PBEsol ΔSCF on r²SCAN+rVV10 geometries gives an N atom (in C4H13N2Si; bonded to 2 C and Si) of reacted SiH(NMe2)3 (split into C4H13N2Si (on Hf and O) and C2H6N (on Hf)) on clean monoclinic HfO2(001) slab (surface concentration Γ = 0.95 nm⁻²) (remark: its lab check passed, but had no case like this; the surface is metastable, as it has a lower form; other products may be lower) a core-level N 1s binding energy (from the vacuum level of the adsorbate-free surface, calibrated to one measured line) of 404.20 eV.
r²SCAN ΔSCF on r²SCAN+rVV10 geometries gives a surface N atom (bonded to H and 2 Si; 0.3 Å below the adsorbate-free surface's top heavy atom) beside reacted SiMe2(NMe2)2 (split into C6H17N2Si (on N and Si) and H (on N)) on bare β-Si3N4(0001) (coverage 0.67 per nm²) (remark: its lab check passed, but had no case like this; the surface is metastable, as it has a lower form; other products may be lower) a core-level N 1s binding energy (from the vacuum level of the adsorbate-free surface, calibrated to one measured line) of 403.60 eV, a core-level N 1s binding-energy shift (relative to the substrate's own line) of 0.97 eV, an initial-state part of the N 1s shift (relative to the substrate's own line) of 0.47 eV and a final-state (screening) part of the N 1s shift (relative to the substrate's own line) of 0.50 eV.
r²SCAN ΔSCF on r²SCAN+rVV10 geometries gives an N atom (in C2H6N; bonded to 2 C, and to 2 Zn of the surface) of the adsorbed product of the step ZrCp(NMe2)3 → Zr(C5H5)(NMe2)2* + NMe2* on ZnO(10-10) (wurtzite, clean surface) (surface concentration Γ = 0.75 nm⁻²) (remark: its lab check passed, but had no case like this; the product may have lower forms) a core-level N 1s binding energy (from the vacuum level of the adsorbate-free surface, calibrated to one measured line) of 402.83 eV.
PBEsol ΔSCF on r²SCAN+rVV10 geometries gives an N atom (in NH2; bonded to 2 H, and to 2 Al of the surface) of the adsorbed product of the step NH3 → NH2* + H* (NH3 dissociates at a bond to H) on uncovered (111) face of aluminum (surface concentration Γ = 0.91 nm⁻²) (remark: its lab check passed, but had no case like this; the product may have lower forms) a core-level N 1s binding energy (from the Fermi level, calibrated to one measured line) of 398.63 eV.